compound; space group; method; remark; net magnetic moment [μB/atom]
barium yttrium copper oxide (Ba4Y2Cu7O14); Cmmm; r²SCAN; -; 0.00
magnesium nickel oxide (Mg4NiO5); Ama2; r2SCAN+U; -; 0.00
calcium lead magnesium telluride (CaPbMgTe3); P3m1; r²SCAN; -; 0.00
yttrium copper oxide (Y2Cu3O6); C2/m; r2SCAN+U; -; 0.00
Ca2LaZn2Si2O12As; I41/acd; r²SCAN; -; 0.00
NiSiTe; R-3m; r²SCAN; -; 0.00
rubidium hafnium zirconium nitride (RbHf2Zr2N5); R3m; r²SCAN; -; 0.00
lithium lanthanum arsenide (Li3La2As3); P63/mcm; r2SCAN+rVV10; -; 0.00
La2Ir5Ga2 intermetallic; R-3m; r²SCAN; -; 0.00
MnCrHfO7; P-3; r²SCAN; -; 0.00
lanthanum molybdenum nitride (LaMoN3); Pna21; r²SCAN; -; 0.00
PdTeO3; P21/m; optB88-vdW; -; 0.00
zinc gallium aluminum oxide (Zn4Ga3Al5O16); P2; HSE; -; 0.00
nickel copper nitride (Ni6Cu2N); Fm-3m; r²SCAN; -; 0.00
lithium zinc molybdenum oxide (Li2ZnMo2O8); R3; r²SCAN; -; 0.00
lutetium yttrium oxide (Lu3YO6); Ia-3; r²SCAN; -; 0.00
Nd16C2O23; P1; r²SCAN; 4f moments left out; 0.00
YB3O6 (yttrium metaborate); P21/c; r2SCAN+rVV10; -; 0.00
Ga2Mo3O12 (gallium(III) molybdate); P2/c; r2SCAN+U; -; 0.00
Co12BO26H25; P1; r2SCAN+U+rVV10; the magnetic order is undecided; 0.38
lithium zirconium tin nitride (Li2Zr3Sn3N); P63/mcm; GGA-PBEsol; -; 0.00
CdPb2S2F2; P42/nmc; r²SCAN; -; 0.00
TiCuAuIn intermetallic; I-4m2; HSE; the magnetic order is undecided; 0.00
CsNO2 (caesium nitrite); P42/ncm; r²SCAN; -; 0.00